First-principles data

PBE+D3(BJ) predicts that GaB5N4P2 [#38] (at 1 gigapascals) has a lattice constant a of 6.538 Å, a lattice constant b of 2.820 Å, a lattice constant c of 15.14 Å, a density of 2.876 g/cm³, a mean distance to the nearest neighbour of 1.559 Å and a shortest distance from N to its first shell of neighbours of 1.384 Å.

DFT-HSE06 gives Ca2Cr2O5 [Pbam] (remark: not the ground state) a computed band gap of 1.8 eV.